Formula  Space group  System  Functional  Remark  Result
amorphous Ga$_{2}$O$_{3}$ (a-Ga$_{2}$O$_{3}$)  -  Ga atom (neighbours O at 1.77, 1.82, 1.85 and 1.88 Å; nearest metal Ga at 2.75 Å; 4.29 Å from the defect) at an O vacancy holding one H (charge 0; as H on metal; the missing O was bonded to 3 Ga; nearest metals Ga at 1.8 Å, Ga at 1.9 Å, Ga at 2.1 Å, Ga at 3.1 Å and Ga at 3.3 Å)  r2SCAN meta-GGA  not checked against measurements; a learned potential made the glass; this method's Ga and In couplings were 30 to 70% too small in two measured radicals; the isotropic part lacks core polarization; this form is never the stable one in HSE06  isotropic component of the ⁶⁹Ga hyperfine coupling tensor 58.9 MHz; ⁶⁹Ga principal HFCC (smallest in magnitude) 56.6 MHz; principal ⁶⁹Ga HFCC (middle in magnitude) 58.0 MHz; principal ⁶⁹Ga hyperfine coupling constant of largest magnitude 62.1 MHz
O$_{2}$-for-S substitution in a free-standing octahedral (1T) PtS$_{2}$ monolayer  -  -  r2SCAN+rVV10 + spin-orbit coupling  such values missed their lab check  E(+1/0) - E$_{VBM}$ -0.32 eV; E$_{CBM}$ - E(+1/0) 2.34 eV; absolute (+1/0) transition level (vacuum level = 0) -6.92 eV; E(0/-1) - E$_{VBM}$ 2.27 eV; E$_{CBM}$ - E(0/-1) -0.26 eV; absolute (0/-1) transition level (vacuum level = 0) -4.33 eV
germanium (Ge)  -  Ge$_{\mathrm{i}}$, at the measured lattice, charge +1, spin 1/2, about Cs symmetry, nucleus: Ge with 4 Ge at 2.41 to 2.55 Å, part of the defect and with the most spin  PBEsol on HSE06 geometries  this charge is never the stable one; the isotropic part lacks core polarization  isotropic ⁷³Ge hyperfine constant -48.3 MHz; uniaxial part (A∥ − A$_{iso}$)/2 of the Ge-73 hyperfine tensor -14.6 MHz
complexation equilibrium [MoCl$_{5}$(H$_{2}$O)]⁻(aq) + Cl⁻(aq) ⇌ [MoCl$_{6}$]²⁻(aq) + H$_{2}$O  -  -  r2SCAN-D4/SMD//B3LYP-D4 with 12 explicit outer waters  the same calculation in ωB97M-V/SMD missed its lab check; the method's mean absolute error on like measurements is 1.9 log units; a species may have a lower form  log10 of the stability constant at 25 °C -6.8
rhodium (Rh)  Fm$\bar{3}$m  free-standing 1.1 nm thick (111) film, 5 atomic layers, with 8 O atoms/nm² adsorbed in an ordered layer on the top face, 300 K, current along [1-21]  PBEsol on rescaled r2SCAN geometries  not checked against measurements; functionals differ widely on its moments  Sharvin conductance per unit width 22.6 G₀/nm; ballistic conductance normalised to cross-sectional area 1.61 ×10¹⁵ S/m²; specific ballistic conductance (G/A) divided by its bulk value 0.692; conductivity normalised by its bulk value at the same constant τ 0.498; fraction of the adsorbate-free film's ballistic conductance along the same lattice direction 0.863
aqueous half-reaction [RuO2F3(H2O)]⁻ + 2 H⁺ + 2 e⁻ ⇌ [RuF3(OH)2(H2O)]⁻  -  -  ωB97M-V/C-PCM//B3LYP-D4 with no outer waters  the same calculation in ωB97M-V/SMD missed its lab check  standard reduction potential vs. SHE 1.39 V
amorphous In-Ga-O with In:Ga = 1:1  -  O atom (bonded to 3 Ga at 1.80 to 1.99 Å), defect-free, quenched sample 1  LAK on r2SCAN geometries  such values missed their lab check; a learned potential made the glass  ¹⁷O quadrupolar coupling constant C_Q 4.84 MHz
L12-ordered CuAu$_{3}$  -  r2SCAN structure  r2SCAN meta-GGA  -  ⟨v$_{F}$⟩ 11.6 ×10⁵ m/s